{"formula": "trigonal ZnSiN2 (11-20) surface", "sg": "P3m1", "case": "6.2 Å thick film", "xc": "RPBE", "ionisation energy [eV]": 5.13}
{"formula": "Hf2CN", "sg": "Pmmn", "case": "(010) surface, 6.9 Å film", "xc": "DFT (PBE)", "DOS within ~0.2 eV of EF [states/eV per atom]": 0.213}
{"formula": "tetragonal Ru2ZnGe", "sg": "P4/mmm", "case": "O(i)^{×}, 32-atom host supercell", "xc": "DFT (PBEsol)", "DOS within ~0.4 eV of EF [states/eV per atom]": 0.731}
{"formula": "orthorhombic RhIrO4", "sg": "Cmmm", "case": "N(i)^{×}, 24-atom host supercell", "xc": "DFT (r2SCAN)", "DOS within ~0.4 eV of EF [states/eV per atom]": 0.449}
{"formula": "rhombohedral ordered In0.2Al0.8P", "sg": "R3m", "xc": "DFT (PBEsol)", "lattice parameter a [Å]": 3.924, "c-axis length [Å]": 48.11, "mass density [g/cm³]": 2.932, "mean nearest-neighbour distance [Å]": 2.379, "closest atom–atom distance [Å]": 2.351}
{"formula": "hexagonal SrCu5", "sg": "P6/mmm", "case": "V(Sr)^{×}, 36-atom supercell at +3% equibiaxial strain parallel to (0001), Sr-rich growth conditions", "xc": "revPBE+D3(BJ)", "remark": "doubtful: it includes the strain energy of another functional's geometry", "ΔEf [eV]": 3.77}
{"formula": "galena (PbS)", "sg": "Fm-3m", "case": "(110)-oriented surface, 10.6 Å thick film", "xc": "hybrid DFT (HSE06)", "electron affinity [eV]": 4.15, "observed": "PbS (Fm-3m): electron affinity 4.6 eV (300 K)"}
{"formula": "permingeatite (Cu3SbSe4)", "xc": "DFT (PBE)", "DOS within ~0.4 eV of EF [states/eV per atom]": 0.474}